Computed values

r2SCAN+SOC run on Cs2Cu2SSe (space group Amm2) (remark: doubtful) finished: hole eff. mass (directional harmonic avg.) = 0.667 m_0
DFT (PBEsol) run on Na2CdTiO4 (space group I-4) finished: hole eff. mass (directional harmonic avg.) = 2.743 m_0, VRH shear modulus G = 21.19 GPa, polycrystalline Young's modulus (Hill) = 57.32 GPa, elastic stiffness coefficient c11 = 89.24 GPa, elastic stiffness coefficient c12 = 49.35 GPa
r2SCAN meta-GGA run on Cd4TeSe2S (space group Cm) finished: hole eff. mass (directional harmonic avg.) = 0.285 m_0, Cd2SeS–Cd2TeSe mixing energy (Pmc21 endmembers as reference) = 14.50 meV per atom
DFT (PBEsol) run on SnZn3S4 (space group P-43m) (remark: doubtful: the gap is so narrow that the bands may be inverted) finished: hole eff. mass (directional harmonic avg.) = 0.753 m_0
AM05 run on Rb3TaS2Se2 (space group Fmm2) finished: hole eff. mass (directional harmonic avg.) = 1.420 m_0
r2SCAN+rVV10 run on SrCa2N2 (space group P-3m1) finished: hole eff. mass (directional harmonic avg.) = 1.450 m_0
r2SCAN meta-GGA run on Si5GeC2Sn2 (space group Cm) finished: hole eff. mass (directional harmonic avg.) = 0.200 m_0, Si5Ge3Sn2–Si5C3Sn2 mixing energy (Cm endmembers as reference) = 3.845 meV per atom
DFT (PBEsol) run on LaYSn2Sb2O12 (space group P31m) finished: hole eff. mass (directional harmonic avg.) = 2.959 m_0, LaSnSbO6–YSnSbO6 mixing energy (P-31m endmembers as reference) = -0.439 meV per atom
vdW-DF-C09 run on CsRbLiSb (space group P21/m) (remark: doubtful) finished: hole eff. mass (directional harmonic avg.) = 2.049 m_0
vdW-DF3-opt2 run on Ca2TeCl2 (space group P-3m1) (remark: doubtful) finished: hole eff. mass (directional harmonic avg.) = 0.601 m_0
HSE06 hybrid DFT run on CsVCl6 (space group F-43m) (remark: doubtful) finished: hole eff. mass (directional harmonic avg.) = 2.927 m_0
LDA+SOC run on AlSiTe (space group R-3m) finished: hole eff. mass (directional harmonic avg.) = 0.268 m_0
TASK run on Ga2Al3PSb3As (space group C2) finished: hole eff. mass (directional harmonic avg.) = 0.214 m_0
r2SCAN meta-GGA run on SrInClBr2 (space group P21/m) (remark: doubtful) finished: hole eff. mass (directional harmonic avg.) = 4.844 m_0
r2SCAN meta-GGA run on CsRbNaAs (space group P63mc) (remark: doubtful) finished: hole eff. mass (directional harmonic avg.) = 1.138 m_0
rev-vdW-DF2 run on Mg2Al2S3Te2 (space group P-3m1) finished: hole eff. mass (directional harmonic avg.) = 0.357 m_0
r2SCAN+D3(BJ) run on Hf3Zr2S2Se8 (space group Cm), ultrathin sheet, 1L finished: hole eff. mass (directional harmonic avg.) = 0.207 m_0
rVV10 run on BSe (space group P-3m1), ultrathin sheet, 3L finished: hole eff. mass (directional harmonic avg.) = 4.738 m_0
r2SCAN+rVV10 run on TlInZrBr6 (space group R3) finished: hole eff. mass (directional harmonic avg.) = 2.104 m_0, Tl2ZrBr6–In2ZrBr6 mixing energy (R-3 endmembers as reference) = 0.090 meV per atom
r2SCAN+D3(BJ) run on Sb2SnTe5 (space group P1) (remark: doubtful) finished: hole eff. mass (directional harmonic avg.) = 0.507 m_0
GLLB-SC run on ZnSiP2 (space group C2) finished: hole eff. mass (directional harmonic avg.) = 0.311 m_0 [experiment: ZnSiP2 (I-42d): hole mass 0.4 m_e (300 K, Hall effect)]
r2SCAN meta-GGA run on Ba2AuO2I (space group R-3m) (remark: doubtful) finished: hole eff. mass (directional harmonic avg.) = 4.630 m_0
r2SCAN+rVV10+SOC run on Cs2Al2P2S (space group C2/m) finished: hole eff. mass (directional harmonic avg.) = 0.659 m_0
r2SCAN meta-GGA run on Al3GaSi2O10 (space group Cm) (remark: doubtful: two programs disagree under PBEsol) finished: hole eff. mass (directional harmonic avg.) = 2.696 m_0